Calculated properties

amorphous SiO2 with 1.4 free OH per nm², one impact of a neutral 5 eV O atom, incident along the normal, on a line that passes 0.34 Å from O 0.6 Å below the top and 1.46 Å from Si 1.2 Å below the top, slab at 0 K | DFT (r2SCAN) (remark: not checked against measurements; one trajectory, not a mean; a learned potential made the glass) | post-impact energy change, relaxed slab holding the O plus departed species at rest, referenced to the pristine slab plus free projectile: -2.33 eV
bare p(2×2)-reconstructed Si₀.₅Ge₀.₅(100) surface with buckled dimers, one impact of a neutral 25 eV Ar atom, incident along the normal, aimed at a point 0.1 Å from the highest Si atom, on a line that passes 0.10 Å from Si 0.9 Å below the top and 1.97 Å from Ge 3.1 Å below the top, slab at 0 K | r2SCAN+rVV10 on r2SCAN geometries (remark: not checked against measurements; not converged with the k-mesh; one trajectory, not a mean) | ΔE from the pre-impact slab and free projectile to the relaxed slab and everything that left it, at rest: 6.11 eV